Calculated properties

Q: What does HSE06 give for Zn2HgTe3 in #9?
A: The computed E_gap is 1.44 eV.

Q: What does r2SCAN give for NiPbF6 in #148?
A: The bulk modulus B0 is 32 GPa.

Q: What does G₀W₀@HSE06 with spin-orbit coupling give for anti-Ruddlesden–Popper Bi2Ca4O (start: HSE06)?
A: The computed E_gap is 1.52 eV.

Q: What does r2SCAN give for CuSc2Si3 in #69?
A: The volume per atom is 16.4 Å³ per atom.